RhSmSr₃O₆ (R3̄c, rhombohedral)
functional: r2SCAN
electronic permittivity by r2SCAN: 4.51

ZnBa₂P₂ (Ibam, orthorhombic)
functional: r2SCAN
electronic permittivity by r2SCAN: 8.44

Ca5Si2N6 (C2/m)
functional: r2SCAN
electronic permittivity by r2SCAN: 4.73

Ga₂BiS₄ (P4/nnc, tetragonal)
functional: r2SCAN
electronic permittivity by r2SCAN: 6.33

Cd5SeS4 (Cmc21)
functional: r2SCAN
electronic permittivity by r2SCAN: 5.59

Zn₂Si₂AsP₃ (C2, monoclinic)
functional: r2SCAN
electronic permittivity by r2SCAN: 9.84

In₂MgS₄ (P4₁22, tetragonal)
functional: r2SCAN
electronic permittivity by r2SCAN: 6.17

In₂MgSe₂S₂ (R3̄m, rhombohedral)
functional: r2SCAN
electronic permittivity by r2SCAN: 5.56

BeAg₂SiS₄ (I4̄, tetragonal)
functional: r2SCAN
electronic permittivity by r2SCAN: 5.85

defect chalcopyrite Ga₂HgSe₄
functional: r2SCAN
electronic permittivity by r2SCAN: 7.60

Na₂SnSe₂O₈ (R3̄m, rhombohedral)
functional: r2SCAN
electronic permittivity by r2SCAN: 3.34

ZnCd₄Te₅ (R3m, rhombohedral)
functional: r2SCAN
electronic permittivity by r2SCAN: 7.64